First-principles data

PBEsol run on HfZrW2Cr2 (space group Imm2, No. 44), +1.6% uniaxial strain along [010] finished: near-Fermi-level density of states (DOS, window half-width ≈ 0.2 eV) = 0.537 states/eV per atom, elastic strain energy = 3.169 meV/atom, axial stress under uniaxial loading (tensile positive) = 3.919 GPa
LAK run on CoPdSi2 (space group P21, No. 4), +1% biaxial strain in the (001) plane, other dimensions held finished: near-Fermi-level density of states (DOS, window half-width ≈ 0.2 eV) = 0.424 states/eV per atom
rSCAN run on CaF2-type cobalt disilicide, -0.5% biaxial strain in the (111) plane finished: near-Fermi-level density of states (DOS, window half-width ≈ 0.2 eV) = 0.319 states/eV per atom, mean carrier speed at the Fermi energy = 8.018 10⁵ m/s
r2SCAN run on AgCu2Ga (space group F-43m), on the lattice of AgCu2Al finished: near-Fermi-level density of states (DOS, window half-width ≈ 0.2 eV) = 0.254 states/eV per atom, mean carrier speed at the Fermi energy = 12.77 10⁵ m/s